Compound; System; Theory; Remark; Average formation energy per adsorbed species at 1.1 per square nanometre, relative to SiH4 and H2 in the gas phase [eV]; Average formation energy per adsorbed species at 6.6 per square nanometre, relative to SiH4 and H2 in the gas phase [eV]; Average formation energy per adsorbed species at 8.7 per square nanometre, relative to SiH4 and H2 in the gas phase [eV]; Average formation energy per adsorbed species at 10.9 per square nanometre, relative to SiH4 and H2 in the gas phase [eV]
an adlayer of SiH on Si-terminated ZrSi2(021) (axes c < a < b); 0.92 nm² cell; rev-vdW-DF2; not checked against measurements; -0.77; -0.60; -0.47; -0.34